With r2SCAN, we obtain for Sc5Ir4Ag (space group P4/mmm, no. 123) a C11 of 255 GPa, a C12 of 97.4 GPa, a C13 of 101 GPa, a C33 of 207 GPa, a C44 of 74.3 GPa and a C66 of 66.7 GPa.
Calculations on CaCu3O4 (space group Pm-3n) with r2SCAN yield a compression modulus of 168 GPa.
With r2SCAN, we obtain for GaRhTaO6 (space group P42nm, no. 102) an average atomic basin volume of gallium from Bader analysis of 6.9 Å³, an average atomic basin volume of rhodium from Bader analysis of 10.8 Å³, an average atomic basin volume of tantalum from Bader analysis of 9.0 Å³ and an average atomic basin volume of oxygen from Bader analysis of 11.7 Å³.
With r2SCAN, we obtain for YbAsS (space group Pnma) a dNN(As–As) of 2.46 Å and a dNN(Yb–S) of 2.74 Å.
With r2SCAN, we obtain for Tl2RhF5 (space group C2/c) a Vzz at the Tl nucleus of 5.81 ×10²¹ V/m², an EFG asymmetry parameter η at the Tl site of 0.60, a Vzz at the Rh nucleus of 9.00 ×10²¹ V/m² and an EFG asymmetry parameter η at the Rh site of 0.31.
With HSE06, we obtain for C14H10FN3O (space group P-1, no. 2) a calculated energy gap of 2.47 eV.
With r2SCAN+rVV10, we obtain for AuGa2Cl8 (space group C2/m) a hull distance of 14 meV atom⁻¹, an atomization energy per atom of 2.95 eV atom⁻¹, a volumetric mass density of 3.50 g/cm^3 and a formation energy with SOC of -1.093 eV atom⁻¹.
Calculations on C8H16N2O6Zn (space group P21/c, no. 14) with r2SCAN+rVV10 shifted to the HSE06 gap yield a long-wavelength refractive index of 1.63, a high-frequency dielectric constant of 2.64, an index of refraction at 589 nm of 1.64, a birefringence Δn at long wavelengths of 0.075, a refractive-index anisotropy at 589 nm of 0.078 and a Vd of 65.
With r2SCAN, we obtain for Ba4Nb3O10 (space group I4/mmm, no. 139) a Fermi-level DOS projected onto Ba 5d orbitals (per eV per Ba atom) of 0.099, a Fermi-level DOS projected onto Nb 4d orbitals (per eV per Nb atom) of 1.08 and a Fermi-level DOS projected onto O 2p orbitals (per eV per O atom) of 0.061.
With r2SCAN, we obtain for TaCrPd6 (space group P4/mmm) an average atomic basin volume of tantalum from Bader analysis of 12.6 Å³, an average atomic basin volume of chromium from Bader analysis of 11.4 Å³ and an average atomic basin volume of palladium from Bader analysis of 16.1 Å³.
With r2SCAN, we obtain for RbPt4O8 (space group R-3m) a formation energy from the elements of -0.71 eV atom⁻¹.
Calculations on KPuO4 (space group C2/c, no. 15) with r2SCAN+U yield a total magnetic moment per atom of 0.00 Bohr magnetons per atom.
Calculations on Rb3W2Cl9 (space group P63/mmc, no. 194) with r2SCAN+U+rVV10 yield a formation energy from the elements of -1.64 eV atom⁻¹. In the lab, Rb3W2Cl9 (phase not stated) shows a formation enthalpy of -2477 kJ/mol (298 K, combustion and solution calorimetry).
Calculations on Ti2CoPt2CuAl2 (space group P-4m2) with r2SCAN yield a Fermi-level DOS projected onto Ti 3d orbitals (per eV per Ti atom) of 0.45, a Fermi-level DOS projected onto Co 3d orbitals (per eV per Co atom) of 0.13, a Fermi-level DOS projected onto Pt 5d orbitals (per eV per Pt atom) of 0.15, a Fermi-level DOS projected onto Cu 3d orbitals (per eV per Cu atom) of 0.099 and a Fermi-level DOS projected onto Al 3p orbitals (per eV per Al atom) of 0.12.
With HSE06, we obtain for KBr2F11 (space group I4/mcm, no. 140) a calculated direct gap Eg^dir of 4.46 eV and a calculated band-gap energy (incl. SOC) of 4.43 eV.
Calculations on Sr5AuAs2O (space group Cmc21, no. 36) with r2SCAN+rVV10 yield a formation energy from the elements of -1.53 eV atom⁻¹.